Computed values

cubic carbon (C) [Fd$\bar{3}$m, #227], primary knock-on carbon atom, single 35.7 eV recoil event, 4 C nearest neighbours, 184-atom supercell at 0 K, initial velocity ~3° from [111] and 3° from the vector to one of those neighbours, aimed to miss the C atom 1.5 Å ahead by 0.1 Å | RPBE on r2SCAN geometries (remark: not checked against measurements; run without spin, though a magnetic state lies lower) | stored energy E$_{stored}$ of the displacement damage after structural relaxation 16.25 eV
wurtzite Al0.67Sc0.33N with Ti on 12.5% of the cation sites and compensating vacancies on 4.17% of the cation sites, stress-free, one quasi-random Al24Sc16Ti6N48 cell, lowest unconstrained path found for polarization reversal in 48 formula units | HSE06 on r2SCAN+rVV10 geometries (remark: not checked against measurements; the saddle is unconfirmed) | activation barrier for ferroelectric switching 10.7 meV per formula unit